First-principles data

Q: What does r2SCAN+rVV10, without spin-orbit coupling, averaged at 300 K, over all directions give for CsGaSe2-mC16 [C2/c]?
A: The mean hole effective mass mh* is 1.89 m₀.

Task: estimate the r2SCAN, without spin-orbit coupling, averaged at 300 K, over all directions result for rhombohedral ordered Mg₂.₈₁₂₅Cd₀.₁₈₇₅N₂ [No. 146].
Answer: mean hole effective mass mh* 9.41 m₀

Task: estimate the r2SCAN+rVV10, averaged at 300 K result for trigonal Ge(SeO₄)₂ [No. 147].
Answer: mean hole effective mass mh* 5.32 m₀

Q: What does r2SCAN+rVV10, without spin-orbit coupling, averaged at 300 K, over all directions give for monoclinic Cs₂GeSe₃ [No. 12]?
A: The mean hole effective mass mh* is 2.11 m₀.

Q: What does r2SCAN, without spin-orbit coupling, averaged at 300 K, over all directions give for monoclinic BaSr₂As₂S₆ [No. 9]?
A: The mean hole effective mass mh* is 2.64 m₀.

Task: estimate the r2SCAN, averaged at 300 K, over all directions result for monoclinic GaCl₃ (gallium trichloride) [No. 12].
Answer: mean hole effective mass mh* 5.17 m₀

Task: estimate the r2SCAN, without spin-orbit coupling, averaged at 300 K, over all directions result for orthorhombic ZnBeS₂ [No. 31].
Answer: mean hole effective mass mh* 0.70 m₀

Task: estimate the a calculation of effective masses (r2SCAN on HSE06's structure, without spin-orbit coupling) result for orthorhombic Sr₃ONF [No. 62].
Answer: mean hole effective mass mh* 7.82 m₀, lowest hole effective mass in any crystal direction 2.85 m₀, valence-band DOS effective mass 15.30 m₀, splitting between the top two valence bands at the VBM 0.00 eV, smallest energy separation to the next band among states near the valence band maximum 0.00 eV and absolute VBM offset between spin channels 0.00 eV